Compound	Theory	Remark	n(633 nm)
amorphous Si64C29N7 (density 2.428 g/cm³)	r²SCAN with HSE06's shift	a learned potential made the glass; this method failed a lab check: refractive index	3.414
amorphous 83.5In2O3·16.5ZnO	r²SCAN with HSE06's shift	a learned potential made the glass	2.153
amorphous Si64N36 (density 2.738 g/cm³)	r²SCAN with HSE06's shift	a learned potential made the glass; this method failed a lab check: refractive index	3.057
amorphous 34.4Ga2O3·21.9In2O3·26.6ZnO·17.2SnO2	r²SCAN with HSE06's shift	a learned potential made the glass	2.014
amorphous 43.4In2O3·27.9HfO2·11.6Al2O3·17.1SnO2	r²SCAN with HSE06's shift	a learned potential made the glass	2.024
amorphous Si52O10H38 (density 1.826 g/cm³)	r²SCAN with HSE06's shift	a learned potential made the glass; this method failed a lab check: refractive index	2.692
amorphous B55C45 at 2.778 g/cm³	r²SCAN with HSE06's shift	a learned potential made the glass; this method failed a lab check: refractive index	3.445
amorphous In53Sn27Zn20 oxide	r²SCAN with HSE06's shift	a learned potential made the glass	2.115
amorphous 61.7In2O3·33.3SiO2·5Ga2O3	r²SCAN with HSE06's shift	a learned potential made the glass	1.960
amorphous Si76N24 (density 2.615 g/cm³)	r²SCAN with HSE06's shift	a learned potential made the glass; this method failed a lab check: refractive index	3.532
amorphous Zn47In29Sn17Ga7 oxide	r²SCAN with HSE06's shift	a learned potential made the glass	2.086
amorphous Al0.55La0.31Si0.14O1.221N0.233	r²SCAN with HSE06's shift	a learned potential made the glass	1.870